Computed values

When gaseous SnH(CF3) (name: hydrido(trifluoromethyl)tin) is calculated with binary-encounter-Bethe (BEB) theory on G0W0 levels//ωB97X-D3(BJ) (remark: this method missed its lab check), the peak total electron-impact ionization cross section is 9.34 Å².
When gaseous MoOF3 (name: trifluorooxomolybdenum) is calculated with binary-encounter-Bethe (BEB) theory on G0W0 levels//ωB97X-D3(BJ) (remark: not checked against measurements), the peak total electron-impact ionization cross section is 9.12 Å² and the electron energy at the peak of the ionization cross section is 109 eV.